Computed values

KCaTmBr6 (space group P-31c); r2SCAN+rVV10; energy separation ΔE to the next valence band: 0.00 eV
WO3 (space group Pnma, No. 62); r2SCAN meta-GGA; energy separation ΔE to the next valence band: 0.00 eV
InSe2O5F (space group C2221, No. 20); r2SCAN meta-GGA; energy separation ΔE to the next valence band: 0.00 eV
BaIn2Br6 (space group R3); r2SCAN+rVV10; energy separation ΔE to the next valence band: 0.98 eV
inverse spinel MgGa2O4 (space group Imma, No. 74); r2SCAN meta-GGA; energy separation ΔE to the next valence band: 0.07 eV
LiBePO4 (space group I-4, No. 82); r2SCAN meta-GGA; energy separation ΔE to the next valence band: 0.00 eV
Ca2AgTaO6 (space group P21/m, No. 11); r2SCAN meta-GGA; energy separation ΔE to the next valence band: 0.00 eV
Li7Ba2CuN4 (space group Imm2); r2SCAN meta-GGA; energy separation ΔE to the next valence band: 0.05 eV
Hg2Zn2OF6 (space group Fd-3m, No. 227); r2SCAN meta-GGA; energy separation ΔE to the next valence band: 0.00 eV
RbLiTiSe3 (space group C2/c, No. 15); r2SCAN+rVV10; energy separation ΔE to the next valence band: 0.32 eV
C14H18Cl3NO2S (space group P21, No. 4); r2SCAN+rVV10; energy separation ΔE to the next valence band: 0.08 eV
AgInS2 (space group R3m, No. 160); r2SCAN meta-GGA; energy separation ΔE to the next valence band: 0.00 eV
K2CdGeBr6 (space group R3, No. 146); r2SCAN+rVV10; energy separation ΔE to the next valence band: 0.99 eV
C19H16F4O (space group P-1, No. 2); r2SCAN+rVV10; energy separation ΔE to the next valence band: 0.07 eV
C6H10N2S2 (space group C2/c); r2SCAN+rVV10; energy separation ΔE to the next valence band: 0.00 eV
MgAl2TeO6 (space group C2/c); r2SCAN meta-GGA; energy separation ΔE to the next valence band: 0.00 eV
Sm2OSeF2 (space group P63/m, No. 176); r2SCAN meta-GGA; energy separation ΔE to the next valence band: 0.00 eV
K2ZrWN4 (space group I-4); r2SCAN meta-GGA; energy separation ΔE to the next valence band: 0.00 eV
Li3SrP2 (space group C2/m, No. 12); r2SCAN meta-GGA; energy separation ΔE to the next valence band: 0.50 eV
MgTeO3 (space group Pnma, No. 62); r2SCAN meta-GGA; energy separation ΔE to the next valence band: 0.00 eV
SrTiSi3O9 (space group P-6c2); r2SCAN meta-GGA; energy separation ΔE to the next valence band: 0.12 eV
C8H6Br4 (space group P21/c, No. 14); r2SCAN+rVV10; energy separation ΔE to the next valence band: 0.00 eV
Y2MgS4 (space group Pnma, No. 62); r2SCAN meta-GGA; energy separation ΔE to the next valence band: 0.04 eV
C16H13N3O4S2 (space group P-1); r2SCAN+rVV10; energy separation ΔE to the next valence band: 0.11 eV